Computed values

With r²SCAN on HSE06 geometries, we obtain for the (N_O–N_O) defect complex in rutile SnO2 (charge +1, spin 1/2, about C1 symmetry, nucleus: N with 1 N at 1.42 Å and 2 Sn at 2.09 to 2.13 Å, part of the defect and with the most spin) (remark: this charge is never the stable one; in a test radical the isotropic part was over 25% off the all-electron value) an isotropic hyperfine parameter A_iso of ¹⁴N of 53.1 MHz and a dipolar hyperfine coupling T of ¹⁴N (A∥ = A_iso + 2T) of 34.2 MHz.

Calculations on a single Bi adatom at a B step (with a triangular microfacet) of Ir(111) with transition-state theory on RPBE with r²SCAN+rVV10's prefactor (remark: the same calculation in r2SCAN+rVV10 missed its lab check on barriers) yield a jump rate per path over the step edge to the lower terrace at 25 °C of 1100 s⁻¹, a jump rate per path over the step edge to the lower terrace at 100 °C of 75000 s⁻¹, a jump rate per path over the step edge to the lower terrace at 250 °C of 9.4e+06 s⁻¹ and a jump rate per path over the step edge to the lower terrace at 400 °C of 1.4e+08 s⁻¹.

With BEEF-vdW on rev-vdW-DF2 geometries, we obtain for an ordered monolayer of the alcohol C12H26O (R-OH → RO* + H*, R = dodecyl, H* on a surface anion) on clean β-Ga2O3(010) (4.37 molecules per nm², 3 per cell) (remark: not checked against measurements; the uncoated surface has a lower, rebuilt form) a ΔE_rxn per molecule (vs uncoated surface + gas, negative if favourable) of -2.17 eV.

With r²SCAN+rVV10, we obtain for the etch step *Zn + *OH + HF(g) + HF(g) → *Zn-F + HF(g) + H2O(g) (HF turning OH into H2O, with a second HF as the proton's relay) on hydroxylated wurtzite ZnO(10-10), with 3.0 terminal OH, 3.0 bridging OH and 3.0 H2O per nm² (1.34 nm² cell) (remark: the saddle covers only a later part of the step) a Zn-F distance at the transition state (a bond that the reaction forms) of 1.99 Å, a F-H distance at the transition state (a bond that the reaction forms) of 1.00 Å, a O-H distance at the transition state (a bond that the reaction forms) of 0.97 Å, a F-H distance at the TS (shorter of the two bonds cleaved) of 1.36 Å, a transition-state F-H bond length, longer of the two bonds broken of 2.69 Å and an oxygen–zinc separation in the transition state for the bond that breaks of 2.54 Å.

With PBEsol, we obtain for Ag segregated at the Σ5 (310)[001] symmetric tilt grain boundary in bcc W (one solute atom per 0.79 nm²) (remark: only its sign in r2SCAN was checked against measurements) a solute-induced change in the work of separation per solute atom in the Rice-Wang model, lowest-energy site on either fracture surface (negative = embrittling) of -2.23 eV.

With HSE06, we obtain for Mn_Mg in periclase (MgO) (charge +2, spin 3/2, about Oh symmetry, nucleus: Mg with 6 O at 2.06 to 2.13 Å, 3.0 Å from the atom with the most spin, mean of 12 alike) (remark: the isotropic part lacks core polarization) an isotropic HFCC of magnesium-25 of -0.54 MHz and an anisotropic ²⁵Mg hyperfine coupling constant b (A∥ = a + 2b) of -0.20 MHz.

With r2SCAN, we obtain for vacant O site near the boundary between non-crystalline La2O3 and non-crystalline HfO2 (0.4 Å into the amorphous HfO2 from interface 2, at a site bonded to 3 Hf + 1 La, Fermi level at the VBM of amorphous La2O3, against O2 molecules) (remark: one site in one model; not checked against measurements) a defect formation energy in charge state 0 of 6.70 eV and a defect formation energy in charge state -1 of 10.09 eV.

Calculations on H transfer from adsorbed CH2CCHC(CH2)OH to the Ni/Si-terminated NiSi(010) surface (unit cell with b < a < c) to give CH2CCHC(CH2)O* and H* with harmonic transition-state theory on r²SCAN+rVV10//rev-vdW-DF2 (remark: the same calculation in rev-vdW-DF2 missed its lab check on barriers) yield a 200 °C forward rate constant, log10(k/s⁻¹) of 8.1, a 300 °C forward rate constant, log10(k/s⁻¹) of 8.8, a 400 °C forward rate constant, log10(k/s⁻¹) of 9.3, a log10 of the reverse rate coefficient in s⁻¹ per surface site at 300 °C, for unit coverages of the reacting species of 0.3 and a log10 of the reactive sticking coefficient at 300 °C of 0.0.